* GaSc2YN4 in Cmmm, biaxially strained by -1.6% in the (001) plane: HSE calculated VBM–CBM gap 1.43 eV
* Al3InSb4 in P-4m2, keeping the GaAl3Sb4 lattice: SCAN hole effective mass (harmonic mean over directions) 0.173 m0
* InAl3P2Bi2 in Amm2: HSE E_f -0.22 eV per atom
* ZrSr6O8 in Fm-3m, +4.5% [111] uniaxial strain, lateral dimensions fixed: r²SCAN (remark: without LO-TO splitting) top zone-centre optical mode 557 cm-1